Simulation summary

[HSE06] Ga5InAs2PSb3 (Cm) (remark: doubtful: it includes the strain energy of another functional's geometry): energy of mixing from InGa5As3Sb3 and InGa5P3Sb3 in the Cm structure = 3.745 meV/atom